DFT results

We ran HSE06 on r2SCAN geometries on an O atom (bonded to 2 In and 1 Ga; 2.42 Å from the defect) at interstitial H (charge +1; as a hydroxyl; nearest metals In at 2.5 Å, In at 2.7 Å, In at 2.7 Å, Zn at 2.7 Å and Ga at 2.7 Å) in a-InGaZnO4 (cooling rate 3 K/ps) (remark: such values missed their lab check; a learned potential made the glass) and found that its quadrupole coupling C_Q of ¹⁷O is 5.28 MHz.
We ran HSE06 on r2SCAN geometries on an O atom (bonded to 3 In and 1 Ga; 2.42 Å from the defect) at an O vacancy (charge +2; the missing O was bonded to 3 In; nearest metals In at 2.1 Å, In at 2.2 Å, In at 2.3 Å, In at 3.2 Å and In at 3.3 Å) in a-In–Ga–Zn–O with cation ratio In:Ga:Zn = 3:1:1 (remark: such values missed their lab check; a learned potential made the glass) and found that its quadrupole coupling C_Q of ¹⁷O is -3.55 MHz.
When an O atom (bonded to 2 In, 1 Ga and 1 Zn at 1.91 to 2.19 Å) in amorphous In-Ga-Zn oxide (In:Ga:Zn = 2:1:1) (defect-free, quenched sample 5) is calculated with DFT-r2SCAN (remark: such values missed their lab check; a learned potential made the glass), the quadrupole coupling C_Q of ¹⁷O is 1.90 MHz and the field-gradient asymmetry η is 0.12.
When an O atom (bonded to 2 In and 2 Ga at 1.89 to 2.21 Å) in amorphous In-Ga oxide (In:Ga = 1:1) (defect-free, quenched sample 3) is calculated with r2SCAN with semicore states (remark: such values missed their lab check; a learned potential made the glass; the sign means little, as η is near 1), the quadrupole coupling C_Q of ¹⁷O is -0.93 MHz.